Task: estimate the RPBE result for N at the coincidence interface of Cu(111) with Mo(110) (one solute atom per 1.11 nm², matched at 10:8 surface cells, rotated by 5.3°, Mo strained by 0.3% and -1.7%) (remark: not checked against measurements; an idealized interface, with no sites tried inside the Mo).
Answer: segregation energy from interstitial solution in bulk copper to the energetically most favourable site (negative if bound) -2.58 eV

Task: estimate the r²SCAN result for H at the Cu(111)/Al-terminated wurtzite AlN(0001) coincidence interface (Γ = 1/0.72 atoms/nm², 13:9 interface supercell, twisted by 13.9°, AlN lattice strained -2.2% and -2.2%) (remark: not checked against measurements; an idealized interface, with no sites tried inside the AlN).
Answer: segregation energy from interstitial solution in bulk copper to the energetically most favourable site (negative if bound) -0.38 eV